* Ni3Si (Pm-3m): revTPSS Fermi-surface average of vF 1.690 10⁵ m/s
* tetragonal Hg2STe (#129), at 3 GPa: AM05 calculated band-gap energy 0.00 eV
* tetragonal Bi2DyO4Br (#123): DFT-PBE net spin moment 0.63 μ_B/atom
* NbTiCSi (P4/mmm): MACE-MPA-0 (machine-learned potential) Hill shear modulus 73.98 GPa, modulus of elasticity (Hill average) 196.5 GPa, elastic stiffness coefficient c11 296.2 GPa, elastic stiffness coefficient c12 237.4 GPa, elastic stiffness coefficient c13 80.15 GPa, elastic stiffness coefficient c33 339.9 GPa
* Au3TaS2Te2 (Cmm2), -1.6% biaxial strain in the (010) plane: MACE-MPA-0 (machine-learned potential) mean atomic volume 27.9 A^3/atom
* rhombohedral V2Ta3Hf2C7 (#160), +2.4% equibiaxial strain in (0001), other strain components zero: MACE-MPA-0 (machine-learned potential) E_strained − E_unstrained 27.63 meV/atom, average in-plane stress (σxx + σyy)/2 (tensile > 0) 15.99 GPa
* tetragonal MnGe3Se3Te (#123): MACE-MPA-0 (machine-learned potential) (remark: not the ground state) frequency of the lowest Γ-point optical mode (negative values denote imaginary frequencies) -82.72 1/cm
* YAgTi2O6 (Pmn21): DFT-HSE06 calculated band-gap energy 2.91 eV
* monoclinic Ti3O5 (#12), -0.5% isotropic strain within the (100) plane: DFT-PBE (remark: doubtful) electronic density of states near the Fermi level (within about 0.4 eV) 0.396 states/eV per atom
* orthorhombic Zr2HfSiO8 (#35): DFT-PBE E_f -3.15 eV/atom
* NaLiTaNbO6 (R3): DFT-PBEsol mean atomic volume 11.3 A^3/atom
* rhombohedral AlScLa2O6 (#148), +2% isotropic strain within the (0001) plane: PET-OMat-S (machine-learned potential) mean atomic volume 12.7 A^3/atom
* defect chalcopyrite HgAl2Se4 (I-4), +1.5% biaxial strain in the (110) plane: DFT-PBEsol c lattice constant 10.94 angstrom, crystal density 5.232 g/cm^3, ⟨dNN⟩ 2.449 angstrom, shortest Se–neighbor distance in the first coordination shell 2.410 angstrom, largest Se–ligand distance in the first coordination shell 2.672 angstrom, strain perpendicular to the (110) plane -0.945 %; vs expt.: HgAl2Se4 (spinel, Fd-3m): density = 6.06 g/cm³ (metastable high-pressure phase, X-ray density); unstrained HgAl2Se4 (I-4): c = 10.72 Å
* hexagonal CoIr (#194), +2.4% isotropic strain within the (0001) plane: DFT (LDA) (remark: not the ground state) electronic density of states near the Fermi level (within about 0.2 eV) 1.516 states/eV per atom, Fermi-surface average of vF 2.986 10⁵ m/s, degree of spin polarisation around EF -7.16 %, maximum atom-resolved spin moment 1.421 μB
* K2PdF4 (I4/mmm): DFT-PBEsol electronic density of states near the Fermi level (within about 0.2 eV) 0.221 states/eV per atom
* hexagonal Sn2W (#180): DFT-PBEsol (remark: doubtful: the gap is so narrow that the bands may be crossed or inverted) calculated minimum direct band gap 0.383 eV